DFT results

1. trigonal AlGa2P2As(11-20) surface in P3m1, No. 156, 7.8 Å slab: PBEsol ionization energy 5.36 eV
2. ZrTiO4 in P2/c, (001) surface, 10.2 Å film: r2SCAN ionization energy 6.36 eV
3. mercury telluride, film with its surfaces parallel to the (110) planes, with a thickness of about 12 Å: HSE06@PBE ionization energy 5.17 eV
4. Li3Al2GaO6 in C2/m, (010) surface, 12.8 Å film: PBEsol ionization energy 6.02 eV
5. orthorhombic AlGaP2(010) surface in Pmc2_1, No. 26, 13.3 Å slab: revPBE+D3(BJ) ionization energy 5.40 eV
6. monoclinic SnSSe in Cm, No. 8, 2D form, 2L: LDA (remark: doubtful) ionization energy 6.20 eV
7. hexagonal CdMgSe2(10-10) surface in P6_3mc, No. 186, 7.5 Å slab: HSE06@PBE ionization energy 6.41 eV
8. Si3H, 2D form, outermost H replaced by Cl: PBEsol ionization energy 5.45 eV